[HISS] As dangling bond (backed by one As, one Ga and one In) with added F near the interface of Al2O3 on As-terminated In0.5Ga0.5As(001), 0.9 Å into the In0.5Ga0.5As from interface 1, the upper As-terminated (001) face of In0.5Ga0.5As against Al2O3 (remark: one site in one model; one charge is only metastable; a lower structure may be missing; the passivant doesn't stay bonded at the defect; the defect moves or rebonds away from this site; the same calculation in HSE06 missed its lab check): transition level above valence band of In0.5Ga0.5As (0/-1) = -0.03 eV